YIr<sub>4</sub>Ge<sub>6</sub> in I-42m, no. 121, (1 0 0)-oriented surface, d<sub>slab</sub> = 9.9 Å; HISS; calculated energy band gap 0.00 eV
NiAs-type CoSb; HISS; density of states within about 0.4 eV of the Fermi energy 0.478 states/eV per atom
GaAl<sub>4</sub>P<sub>2</sub>As<sub>3</sub> in R3m, no. 160; DFT (LDA) (remark: doubtful: it includes the strain energy of another functional's geometry); formation energy per atom -0.48 eV atom⁻¹
ScSbO4 in I41md, Ge substituting for Sb, 1 in 4; mBEEF (remark: doubtful: it includes the strain energy of another functional's geometry); substitution energy 1.82 eV
K<sub>2</sub>PdF<sub>3</sub>Br in Amm2, no. 38; hybrid DFT (HSE06); average volume per atom 21.2 Å3/atom
HfZrSSe<sub>3</sub> in Cm, no. 8, atomically thin sheet, number of layers: 3; r2SCAN+rVV10 (remark: doubtful); conduction band minimum below the vacuum level 5.29 eV
Mg<sub>2</sub>Rh<sub>5</sub>GaB<sub>2</sub> in P4/mbm, no. 127, Al atom occupying a B lattice site (Al<sub>B</sub>), 1 out of 8; hybrid DFT (HSE06); density of states within about 0.4 eV of the Fermi energy 0.221 states/eV per atom
CaLa<sub>2</sub>Pt<sub>2</sub>PdSn<sub>3</sub> in Amm2, no. 38, (1 1 0)-oriented surface, d<sub>slab</sub> = 7.9 Å; vdW-DF2 (remark: doubtful); density of states within about 0.2 eV of the Fermi energy 0.575 states/eV per atom